Calculated properties

| Crystal | Space group | Theory | Result |
|---|---|---|---|
| Sc2Rh5ZnGe2 | P4/mbm | r²SCAN | NN Rh–Ge separation 2.42 Å; NN Rh–Zn separation 2.66 Å; NN Sc–Ge separation 2.67 Å |
| Cs3Rb2KAs2 | P3m1 | r2SCAN+SOC | valence-band spin splitting 0.00 meV; spin-splitting parameter α of the valence band 0.07 eV Å; spin-splitting energy ΔE (CB) 0.00 meV |
| RbCeS2 | R-3m | r2SCAN+rVV10 | ab-plane effective electron mass 2.8 m_e; electron effective mass along c 1.9 m_e |
| Y2Cu3Au | Fmmm | r²SCAN | average QTAIM charge of Y 1.73 e; average QTAIM charge of Cu -0.67 e; average QTAIM charge of Au -1.45 e |
| Y3CuTe2 | C2/m | r2SCAN+rVV10 | occupation n_4d per Y atom 2.2; occupied Y 4d band centre relative to E_F -2.39 eV; occupation n_3d per Cu atom 9.7; occupied Cu 3d band centre relative to E_F -3.27 eV; occupation n_5s per Te atom 1.6; occupied Te 5s band centre relative to E_F -12.29 eV |
| K3Cd2SbO6 | C2/m | HSE06 | calculated VBM–CBM gap 3.33 eV |
| La2Zr3Sn4 | P21/c | r²SCAN | La magnetic moment 0.09 μ_B |
| KPaO2Se | P4mm | r²SCAN | NN Pa–O separation 2.16 Å; NN Pa–Se separation 2.81 Å; NN K–O separation 2.97 Å |
| L12 CoNi3 | - | r²SCAN | density of electronic states at ε_F 1.27 per eV per atom |
| Sr5Zn2Sn5 | C2/m | r²SCAN | interband contribution to ε_2 at 0.5 eV 33; interband contribution to ε_2 at 0.75 eV 23; interband contribution to ε_2 at 1 eV 29; interband contribution to ε_2 at 1.25 eV 32; interband contribution to ε_2 at 1.5 eV 22; interband contribution to ε_2 at 2 eV 15 |
| ScZrS | P4/nmm | r²SCAN | main component V_zz of the EFG tensor at Sc -2.44 ×10²¹ V/m²; (V_xx − V_yy)/V_zz at the Sc site 0.00; absolute value of the nuclear quadrupole coupling constant of scandium 13.0 MHz; maximum scandium nuclear quadrupole resonance (NQR) frequency 2.79 MHz; main component V_zz of the EFG tensor at Zr -4.75 ×10²¹ V/m²; (V_xx − V_yy)/V_zz at the Zr site 0.00 |
| La2SiO4Se | Pbcm | r²SCAN | electron effective mass m_n* (density of states) 4.5 m_e; electron effective density of states (Nc) at room temperature 2.4e+20 per cm³; E_CB2 − E_CB1 0.00 eV; hole eff. mass 1.1 m_e; density of states effective mass of holes 4.7 m_e; VB effective density of states at room temperature 2.6e+20 per cm³ |
| RbTlS4 | P1 | r2SCAN+rVV10 | electron effective mass m_n* (density of states) 1.4 m_e; electron effective density of states (Nc) at room temperature 4e+19 per cm³; E_CB2 − E_CB1 0.75 eV; hole eff. mass 2.3 m_e; density of states effective mass of holes 6.5 m_e; VB effective density of states at room temperature 4.1e+20 per cm³ |
| CaY5Ag6 | Cmmm | r²SCAN | NN Y–Ag separation 3.09 Å; NN Ca–Ag separation 3.19 Å |
| Sc2BiS | R3m | r²SCAN | R at λ = 450 nm 42 %; R at λ = 550 nm 47 %; R at λ = 633 nm 53 %; R at λ = 650 nm 54 % |
| Ba2Cu3AmO6 | P4/mmm | r²SCAN | NN Cu–O separation 1.80 Å; NN Am–O separation 2.45 Å; NN Ba–O separation 2.79 Å |
| C6H11N3O6 | P-1 | r2SCAN+rVV10 | occupation n_2p per N atom 2.6; normalized first moment of the occupied N 2p projected density of states about the VBM -6.43 eV |
| CaSe | R3m | r2SCAN+rVV10 | occupation n_4p per Se atom 5.4; normalized first moment of the occupied Se 4p projected density of states about the VBM -1.55 eV |
| Sr3Pt7Cu2 | R-3m | r²SCAN | incompressibility 138 GPa |
| D022 WNi3 | - | r²SCAN | incompressibility 274 GPa |
| MgNiAs2O7 | P21/c | r2SCAN+U | NN As–O separation 1.65 Å; NN Ni–O separation 1.97 Å; NN Mg–O separation 2.06 Å |
| RbLi2ScSb2 | P-3m1 | r2SCAN+rVV10 | avg. Bader vol. (Rb) 31.7 Å^3; avg. Bader vol. (Li) 3.8 Å^3; avg. Bader vol. (Sc) 13.4 Å^3; avg. Bader vol. (Sb) 53.6 Å^3 |
| YbHgSn | P63mc | HSE06 | calculated VBM–CBM gap 0.00 eV |
| Y5Pt3 | P63/mcm | r²SCAN | unscreened Drude plasma energy 2.50 eV; minimum unscreened ħω_p over polarizations 2.02 eV; lowest plasmon excitation energy 11.50 eV; plasmonic figure of merit −ε′/ε″ at 633 nm 0.32; solar absorptance of an opaque sample 41 %; light transmittance τ_v of a 10 nm layer 28 % |